Simulation summary

- BiSbSe2Te, Se(Te)⁰ center (next to 2 Bi and 4 Sb) in a sheet, simulation box of 20 atoms: PBE0@PBE E_vac − E_CBM 4.44 eV
- bct C in I4/mmm, V(C)⁰ center, simulation box of 32 atoms: LDA average outward movement of the atoms coordinating the defect site 0.122 Å, maximum atomic displacement in the host lattice 0.164 Å
- rhombohedral Zr4LuLa3O14 in R-3m: SevenNet-l3i5 (machine-learned potential) average volume per atom 14.3 Å^3/atom
- monoclinic Al2In4PAs5 in Cm: PBE formation energy -0.33 eV atom⁻¹
- tetragonal Na2ClF(110) in P4/mmm, 8.0 Å thick: PBEsol E_vac − E_CBM 1.33 eV
- trigonal MgHgS2 in P3m1: PBEsol average volume per atom 24.0 Å^3/atom
- monoclinic Ti3CN2 in C2/m, V(Ti)⁰ center (site 2 of 4), simulation box of 36 atoms: PBEsol near-Fermi-level density of states (DOS, window half-width ≈ 0.4 eV) 0.286 states/eV per atom
- Hf3As2S3 in P-62m: PBEsol near-Fermi-level density of states (DOS, window half-width ≈ 0.2 eV) 0.165 states/eV per atom
- Pt in Fm-3m, Cu substituting for Pt, 1 in 27: LDA near-Fermi-level density of states (DOS, window half-width ≈ 0.4 eV) 1.432 states/eV per atom
- MgCd2Zn3O6 in P3m1, neutral Zn vacancy (site 1 of 3), 36-atom cell, from the pure elements: PET-OMat-S (machine-learned potential) formation energy E_f 5.22 eV
- HfTaSi in Amm2, Y substituting for Hf (next to 6 Si and 4 Ta), 25% Y: WC (remark: doubtful: the average over energy may be far from the value at the Fermi level itself, and can even change the other way) near-Fermi-level density of states (DOS, window half-width ≈ 0.4 eV) 0.649 states/eV per atom
- hexagonal GaInSSe in P-6m2: SevenNet-0+D3(BJ) (machine-learned potential) C44 7.66 GPa, Poisson's ratio νH in the Hill approximation 0.300